Calculated properties

Formula	Case	Functional	Remark	CTL (+3/+2) relative to the m-HfO2 VBM [eV]
oxygen vacancy with 2 incorporated hydrogen atoms near the interface of monoclinic HfO2(001) on amorphous SiO2	interface 1, 5.9 Å deep in the monoclinic HfO2	HSE06	one site in one model; a metastable level; the passivant doesn't stay bonded at the defect; its depth differs with its charge; this method missed its lab check	0.02